Simulation summary

| Crystal | Space group | Case | Functional | Remark | Result | experimental value |
|---|---|---|---|---|---|---|
| TaIrAl | P-62m, #189 | neutral antisite Al on the Ta sublattice (Al_Ta), 27-atom host supercell | DFT-r2SCAN | - | mean outward shift of the defect site's first shell of neighbours -0.016 Å; largest shift of a host atom 0.047 Å | - |
| Sc3Co2Ga | P4/mmm | neutral Sc vacancy (13-fold site), 24-atom cell | PBEsol+DMFT | - | largest lasting moment of a d shell in the paramagnet 0.260 μB; largest instantaneous moment of a d shell 1.441 μB | - |
| CrAlSe3 | Cmc2_1, #36 | neutral Al monovacancy (V_Al), 30-atom host supercell | DFT-HSE06 | doubtful | calculated widest gap near the Fermi level 0.383 eV; calculated gap between filled and empty levels 0.383 eV; net spin moment of the cell 15 μB; largest spin moment on one atom 3.146 μB | - |
| bixbyite yttrium(III) oxide | - | substitutional Nb impurity at the Y site (Nb_Y) (site 1 of 2), substituted fraction x = 1/16 | r2SCAN+D3(BJ) | - | calculated widest gap near the Fermi level 3.348 eV; calculated gap between filled and empty levels 0.000 eV | undoped Y2O3 (Ia-3): band gap 5.6 eV (approximate) |
| LaRuIrB2 | I-4m2, #119 | - | DFT-HSE06 | - | density of states within about 0.4 eV of the Fermi level 0.218 states/eV per atom | - |
| ScSe5 | Cmcm | S substituting for Se (3-fold site), 1 in 30 | HSE12s | doubtful: the cells may differ in a second way, such as a distortion that only some of them made, so their differences needn't come from the stated change | density of states within about 0.4 eV of the Fermi level 0.321 states/eV per atom | - |
| MgTi2Ir2Co2Al | P-4m2, #115 | - | PBEsol+DMFT | - | largest lasting moment of a d shell in the paramagnet 0.467 μB; largest instantaneous moment of a d shell 1.571 μB | - |
| ordered GaSe0.5S0.5 | R3m, #160 | 2D form, 4-layer slab | r2SCAN+D3(BJ) | - | cleavage energy 0.3 J/m² | - |
| Ba2MgSn6 | P-3m1, #164 | - | DFT-r2SCAN | doubtful | density of states within about 0.2 eV of the Fermi level 0.419 states/eV per atom | - |
| SrAu2Zn2 | I4/mmm | - | DFT-PBEsol | - | density of states within about 0.2 eV of the Fermi level 0.413 states/eV per atom | - |
| Cs2PuO2Cl4 (dicesium plutonyl tetrachloride) | C2/m, #12 | (001) facet, 17.7 Å thick film | DFT-PBEsol | - | surface energy 0.1 J/m² | - |
| Ti3Ta2C4 | C2/m | (001) surface, 19.6 Å film | DFT-PBEsol | - | surface energy 2.9 J/m² | - |
| Hf5N4 | R-3m | - | vdW-DF-cx | - | density of states within about 0.4 eV of the Fermi level 0.422 states/eV per atom | - |
| InNiO3 | Pnma | (001) surface, 5.1 Å film | DFT-r2SCAN | - | net magnetic moment 0.2 μB per atom | - |
| PrZnSbO | P4/nmm | (100) surface, 8.2 Å film | DFT-PBEsol | - | work function 3.2 eV | - |
| HP-clinoenstatite magnesium metasilicate | - | substitutional As impurity at the Si site (As_Si), substituted fraction x = 1/8 | DFT-HSE06 | - | lattice constant a 9.475 Å; lattice constant b 8.859 Å; lattice constant c 5.159 Å; mean distance from the doped site to its 4 nearest neighbours 1.833 Å; change in volume per atom 2.862 % | - |